Computed values

Formula & Case & Functional & Remark & Initial-state Zn 1s binding energy relative to the average for zinc in the defect-free film [eV] & Defect-induced initial-state shift in the Zn 1s binding energy of the same atom [eV] \\
\hline
amorphous InGaZnO$_4$ & Zn atom (with a share of the trapped electrons; neighbours O at 1.92 and 1.95 Å; nearest metal Ga at 2.40 Å; 4.44 Å from the defect) at an O vacancy holding one H (charge -1; as H on metal; the missing O was bonded to 2 Ga and 2 Zn; nearest metals Zn at 2.0 Å, Ga at 2.0 Å, Zn at 2.0 Å, Ga at 2.4 Å and Zn at 3.3 Å) & r2SCAN meta-GGA & not checked against measurements; a learned potential made the glass; metals trap two of the electrons, and in HSE06 such forms are almost never as stable as charge +1; without the cell's charged background, about 0.2 eV higher per unit of positive charge; with the core hole its sign may differ & 1.07 & 0.27 \\